compound  symmetry  system  method  computed E_gap [eV]  experiment
Sr2Ca2SbBiO(100) surface  I4mm  slab thickness = 11.9 Å  HSE06  0.0  -
MoSc6As2(10-10) surface  P-62m  slab thickness = 18.8 Å  r2SCAN+SOC  0.0  -
AlNi4(001) surface  I4/m  slab thickness = 7.1 Å  LDA  0.0  -
TaNbB2  P4/mmm  -  PBEsol  0.0  -
SnGe5(010) surface  P21/m  4.1 Å layer with hydrogen surface passivation  HSE06  2.4  -
TlBr(11-20) surface  P63/mmc  slab thickness = 11.2 Å  TASK  4.0  bulk TlBr (CsCl type, Pm-3m): band gap = 2.68 eV
AlCaSiH  P3m1  -  HSE06  0.9  -
Ni6Pt(11-20) surface  R-3m  slab thickness = 6.4 Å  PBEsol  0.0  -
Ca3STe2  P-3m1  (11-20) surface, 4.3 Å film  GLLB-SC  4.8  -
Al2In3N2P3  R3m  -  HSE12  0.0  -
Pt4Ti  -  thin (001)-oriented layer, thickness t ≈ 14 Å (ordered-cell indices), Au substitution at the outermost Pt sites  HISS+SOC  0.0  -
MnMoV2(110) surface  Fm-3m  slab thickness = 10.4 Å  PBEsol  0.0  -
YWN2  Pnma  (001) surface, 10.4 Å film  r2SCAN+D3(BJ)-ATM  0.0  -
Sn2Si3C2Ge3(100) surface  I-4m2  slab thickness = 7.5 Å  PBEsol  0.0  -
Ni6Nb2Ta5  -  thin (10-11)-oriented layer, film thickness ~8 Å, plane indexed on the ordered lattice  PBEsol  0.0  -
VNbZrGe6  P2  -  WC  0.0  -
Sc2CSe  R3m  -  HLE17  1.2  -
ZnAgNiLa2  P21/m  -  PBEsol  0.0  -
Ba2Pb  Pnma  -  HSE06  0.4  -
Pt2Ta  -  thin (001)-oriented layer, thickness ≈ 8 Å, indexed as {11-20} in the underlying hexagonal cell, Al substituted for the outermost Ta  HSE03  0.0  -
Sc3Al2As3Se3  Pmm2  -  r2SCAN  1.6  -
ZnPt2MgSr(100) surface  I-4m2  slab thickness = 4.2 Å  LDA  0.0  -
Zn2Hg2SeTe3(11-20) surface  P3m1  slab thickness = 8.7 Å  HSE06  1.9  -
TeS2  C2  -  TASK  2.1  -